DD-PBE0 on HSE06 geometries predicts that nitrogen substituting for oxygen neighboring titanium substituting for indium in bixbyite indium sesquioxide (charge +3, spin 1/2, on the In site with 6 O at a mean 2.19 Å, about C1 symmetry, nucleus: In with 5 O at 2.10 to 2.16 Å, 3.53 Å from the atom with the most spin) (remark: the isotropic part lacks core polarization) has an A_iso(¹¹⁵In) of 4.88 MHz and an anisotropic ¹¹⁵In hyperfine interaction constant b (A∥ = a + 2b) of 2.32 MHz.